DFT (r2SCAN) run on W5MoN6 in P3m1, neutral N vacancy (site 3 of 6), 48-atom cell finished: N(E) within ~0.4 eV of EF = 0.642 states/eV per atom
r2SCAN+D3(BJ)-ATM run on Ir2Sc3Zn in P4/mmm, (101) facet, film 6.1 angstroms in thickness finished: vacuum work function = 3.54 eV
DFT (PBEsol) run on RbCN5O2 in P1, Si substituting for N (site 4 of 5), 1 in 20 (remark: doubtful: it relaxed to a cell whose proportions differ from the given one's by over 8%) finished: energy of substitution = -2.16 eV
DFT (r2SCAN) run on Al5BaZn2 in Immm, (010) facet, film 11.0 angstroms in thickness finished: surface energy σ = 0.88 J m-2
WC run on Ca3Pt4Ga2 in C2/m, (010) surface, 8.5 Å film (remark: doubtful: it includes the strain energy of another functional's geometry) finished: surface energy σ = 1.32 J m-2
DFT (r2SCAN) run on chalcopyrite AgGaTe2, Nb dopant on an Ag site, with 25% niobium finished: length of lattice vector a = 6.329 angstrom, unit-cell edge length c = 12.51 angstrom, ⟨dNN⟩ (dopant site, 4-fold coordination) = 2.680 angstrom, relative change in volume per atom = 2.182 %
optB88-vdW run on OsRuRh8 in P2/m finished: N(E) within ~0.4 eV of EF = 1.219 states/eV per atom
HSEsol run on Se2W, 2D sheet finished: electron affinity (EA) = 3.61 eV
DFT (PBEsol) run on InNbTi2 in Cmcm finished: N(E) within ~0.2 eV of EF = 0.984 states/eV per atom, Voigt–Reuss–Hill shear modulus = 54.03 GPa, polycrystalline Young's modulus (Hill) = 142.2 GPa, Poisson's ratio from the Hill-averaged bulk and shear moduli = 0.316, isotropic aggregate VP = 5.291 km/s, polycrystalline transverse sound velocity = 2.745 km/s
MACE-MPA-0+D3(BJ) (machine-learned potential) run on AlNbO4 in P2/c, (001) surface, 4.9 Å film finished: surface energy σ = 1.30 J m-2
hybrid DFT (HSE06) run on ordered Sn0.25Ge0.75Se0.75Te0.25 in R3m finished: atomic volume = 25.5 Å³ per atom
MACE-MPA-0 (machine-learned potential) run on Ca3Ir2Zn3 in Cmcm (remark: without LO-TO splitting) finished: top zone-centre optical mode = 211 cm^-1
hybrid DFT (HSE06) run on Ba2YbReO6 in Fm-3m, neutral Yb vacancy, 40-atom cell finished: N(E) within ~0.4 eV of EF = 0.223 states/eV per atom
SevenNet-0 (machine-learned potential) run on FeGaPt3 in C2/c finished: Voigt–Reuss–Hill shear modulus = 38.87 GPa, polycrystalline Young's modulus (Hill) = 109.4 GPa, Poisson's ratio from the Hill-averaged bulk and shear moduli = 0.407, isotropic aggregate VP = 3.942 km/s, polycrystalline transverse sound velocity = 1.560 km/s, Debye characteristic temperature from elastic data = 214.4 K
hybrid DFT (HSE06) run on GaPdY in Pnma, (001) facet, film 15.0 angstroms in thickness finished: calculated bandgap = 0.00 eV
DFT (PBEsol) run on PdSiZr in P-62m, (10-10) facet, film 11.4 angstroms in thickness finished: surface energy σ = 2.50 J m-2
DFT (PBEsol) run on CoNiCu2 in R-3m, (11-20) surface, 4.9 Å film finished: vacuum work function = 4.55 eV
r2SCAN+D3(BJ) run on In2Te3 in P1, 2D sheet, 1-layer (remark: doubtful) finished: cleavage energy = 0.26 J m-2
DFT (PBEsol) run on Co3Cu2Ni2Ru in P-1 finished: calculated bandgap = 0.00 eV
DFT (PBEsol) run on AuCa2Ga in P4/mmm (remark: doubtful) finished: average band velocity magnitude at EF = 5.544 10⁵ m/s
PET-MAD-S 1.6 (machine-learned potential) run on Au3Cu2Pd3 in Immm, (100) facet, film 9.8 angstroms in thickness finished: surface energy σ = 1.51 J m-2
DFT (r2SCAN) run on AsCo2Sc5 in Fmmm, Ge dopant on an As site, site fraction 1/4 finished: N(E) within ~0.4 eV of EF = 0.944 states/eV per atom
DFT (r2SCAN) run on S4V3 in P63/m, O dopant on a S site (6-fold site), site fraction 1/16 finished: N(E) within ~0.4 eV of EF = 0.544 states/eV per atom
DFT (r2SCAN) run on Co4MnNi4 in I4/mmm, (100) facet, film 11.1 angstroms in thickness finished: surface energy σ = 2.51 J m-2
HISS run on ordered Co2VSi0.5Ge1.5 in Amm2 finished: calculated bandgap = 0.00 eV
DFT (PBEsol) run on RuCoAl in F-43m, neutral Ru-on-Al antisite, 24-atom cell, from the pure elements finished: defect formation energy = 1.84 eV
B1WC run on ordered Zn0.125Hg0.875Se0.5Te0.5 in P3m1 (remark: doubtful: the run may have ended in a false, metastable or unconverged electronic or spin state) finished: calculated bandgap = 0.34 eV
BEEF-vdW run on NSr in C2/m, (001) facet, film 13.3 angstroms in thickness finished: vacuum work function = 2.20 eV
PBEsol+D3(BJ) run on orthorhombic SiS2 in Ibam, Bi substituting for S, 1 in 32 (remark: doubtful) finished: calculated width of the largest electronic gap close to EF = 1.194 eV
hybrid DFT (HSE06) run on CuLi4 in I4/m finished: calculated bandgap = 0.00 eV
PBEsol+DMFT run on Heusler Co2GeMn, Ni dopant on a Mn site, site fraction 1/8 finished: largest long-lived d-shell local moment in the paramagnetic state = 3.411 Bohr magnetons, max. instantaneous d moment = 3.590 Bohr magnetons
TM run on PtPd6Ag2 in C2/m, (100) surface, 4.1 Å film finished: N(E) within ~0.2 eV of EF = 2.050 states/eV per atom